Compound; Space group; Functional; Result
Sr2CaAg4Zn3; P-4m2, no. 115; r2SCAN; "average net Bader charge per Sr atom 1.39 e; average net Bader charge per Ca atom 1.31 e; average net Bader charge per Ag atom -0.82 e; average net Bader charge per Zn atom -0.27 e"
NbICl3; Immm; r2SCAN+rVV10; "average net Bader charge per Nb atom 1.93 e; average net Bader charge per I atom -0.26 e; average net Bader charge per Cl atom -0.56 e"
Ni7Pt5; P1, no. 1; r2SCAN; "average net Bader charge per Ni atom 0.31 e; average net Bader charge per Pt atom -0.43 e"
CsGe2Cl5; I4/mcm; r2SCAN+rVV10; "average net Bader charge per Cs atom 0.87 e; average net Bader charge per Ge atom 1.17 e; average net Bader charge per Cl atom -0.64 e"
Rb4ScSbCl12; P4/mmm, no. 123; r2SCAN+rVV10; "average net Bader charge per Rb atom 0.88 e; average net Bader charge per Sc atom 2.01 e; average net Bader charge per Sb atom 2.33 e; average net Bader charge per Cl atom -0.65 e"
Ca2CrWO6; P-1, no. 2; r2SCAN+U; "average net Bader charge per Ca atom 1.61 e; average net Bader charge per Cr atom 1.90 e; average net Bader charge per W atom 2.84 e; average net Bader charge per O atom -1.33 e"
Ni5Ir2Ga; Fmmm; r2SCAN; "average net Bader charge per Ni atom 0.09 e; average net Bader charge per Ir atom -0.49 e; average net Bader charge per Ga atom 0.51 e"
Y2Ga2Te; R-3m, no. 166; r2SCAN; "average net Bader charge per Y atom 1.68 e; average net Bader charge per Ga atom -0.97 e; average net Bader charge per Te atom -1.42 e"